{"compound": "marcasite-type nickel diselenide", "space_group": "Pnnm", "method": "r2SCAN", "largest atomic moment [μB]": 1.18, "magnetisation [T]": 0.00, "lead of parallel spins over the best other order [meV per magnetic atom]": -142}
{"compound": "Ca4Cu", "space_group": "C2/m", "method": "r2SCAN", "density [g/cm³]": 2.08, "energy above competing phases [meV/atom]": 0, "cohesive energy [eV/atom]": 2.50, "states at Fermi level [per eV per atom]": 0.97}
{"compound": "BaGaGe", "space_group": "P63/mmc", "system": "(10-14) surface", "method": "r2SCAN", "surface energy [J/m²]": 0.52}
{"compound": "Bi2 O2 S3 Sr2", "space_group": "C2/m", "method": "HSE06", "theoretical band gap [eV]": 2.10}
{"compound": "K1 S8 Zr5", "space_group": "C2/m", "system": "start: r²SCAN", "method": "G₀W₀@r2SCAN", "quasiparticle weight Z at the Fermi level by G0W0 from r2SCAN": 0.66, "narrowing of the bands at the Fermi level by G0W0 from r2SCAN [%]": 0.00, "occupied bandwidth by G0W0 from r2SCAN [eV]": 1.21}
{"compound": "H3 Rh1 Sc1", "space_group": "Cmcm", "method": "r2SCAN", "plasma energy in r2SCAN [eV]": 3.84, "resistivity at 300 K of a square wire 8 nm wide in r2SCAN [μΩ cm]": 5.2, "phonon-limited resistivity at 77 K by Ziman's formula in r2SCAN [μΩ cm]": 0.91, "Drude lifetime of the electrons at 300 K in r2SCAN [fs]": 39.6, "rise of the phonon-limited resistivity with temperature at 300 K [% per K]": 0.492, "ratio of the highest to the lowest resistivity by direction in r2SCAN": 79.28}
{"compound": "As1 Ge1 Te3", "space_group": "P21/m", "method": "r2SCAN+rVV10", "free path beyond which half of the heat is carried at 300 K by the Boltzmann equation in r2SCAN [nm]": 7.2, "share of the heat-carrying phonons' scattering that is by four-phonon collisions at 300 K by the Boltzmann equation in r2SCAN [%]": 11.3}
{"compound": "Y2B4C", "space_group": "Immm", "system": "(102) surface", "method": "r2SCAN", "surface energy [J/m²]": 1.78}
{"compound": "(110) Al1 N1 Y3 surface", "space_group": "Pm-3m", "method": "r2SCAN", "work function [eV]": 2.63}
{"compound": "Sc3SeS2", "space_group": "P-3m1", "system": "spin-orbit: if heavy", "method": "linear response in r2SCAN", "electron-phonon coupling λ": 0.83}
{"compound": "ximengite (bismuth phosphate)", "method": "r2SCAN", "formation energy [eV per atom]": -2.08, "lab value": "BiPO4 (monoclinic, P21/c): formation enthalpy = -1173 kJ/mol, or -2.026 eV/atom"}
{"compound": "(010) Ba3 Mo1 O6 surface", "space_group": "P21/c", "method": "r2SCAN", "surface energy [J/m²]": 0.65}